{"formula": "TiIrSi", "sg": "P-6m2", "xc": "PBEsol+DMFT", "theoretical bandgap energy [eV]": 0.00}
{"formula": "Pt3Cu(110) surface", "sg": "P4/mmm", "case": "film thickness 3.9 Å", "xc": "HSE", "remark": "doubtful", "DOS near E_F (about ±0.2 eV) [states/eV per atom]": 0.902}
{"formula": "IrAgBi2O8", "sg": "P2/m", "case": "Se replacing Bi (Se_Bi), site fraction 1/4", "xc": "HSE", "remark": "doubtful: it includes the strain energy of another functional's geometry", "substitution energy [eV]": 2.07}
{"formula": "Pd2Au2Al", "sg": "I4/mmm", "case": "(110) surface, 8.2 Å film", "xc": "r²SCAN+SOC", "DOS near E_F (about ±0.2 eV) [states/eV per atom]": 0.260}
{"formula": "K2HTiF7", "sg": "P21/m", "case": "Bi replacing Ti (Bi_Ti), site fraction 1/4", "xc": "RS-DDH", "theoretical HOMO-LUMO energy gap ΔE_HL [eV]": 4.260, "net spin magnetization integrated over the cell [μ_B]": 1, "largest atomic spin magnetic moment [μ_B]": 0.205}
{"formula": "CaC2N2S2", "sg": "C2/c", "case": "Y replacing Ca (Y_Ca), 12.5% Y doping", "xc": "LDA", "remark": "doubtful", "net spin magnetization integrated over the cell [μ_B]": 0.250, "largest atomic spin magnetic moment [μ_B]": 0.112}
{"formula": "TiPt4S3Se7", "sg": "P3m1", "case": "I replacing S (I_S) (site 1 of 3), site fraction 1/9", "xc": "BEEF-vdW", "remark": "doubtful: it includes the strain energy of another functional's geometry", "substitution energy [eV]": 0.55}
{"formula": "ScInN2(11-20) surface", "sg": "P3m1", "case": "film thickness 5.3 Å", "xc": "N12", "remark": "doubtful: it includes the strain energy of another functional's geometry", "E_surf [J/m²]": 1.45}